Q: What does rev-vdW-DF2 give for the band of the torsion of OH bonded to Si (the 2nd highest in wavenumber of 3 such; one mode per cell) at the reacting site after the step Si-O-H* + HfCl4 → Si-O-HfCl3* + HCl (earlier: SiCl4 binds at O-H and loses Cl as HCl, then H2O replaces the grafted group's Cl with OH, releasing HCl (three times)) on α-cristobalite SiO2(101) with 4.9 single silanols per nm² (1.6 nm² cell) (remark: not checked against measurements; the product may have lower forms; less sure, as it couples to atoms that were held)?
A: The per-cell infrared absorption intensity for light polarized normal to the surface is 3.0 km/mol.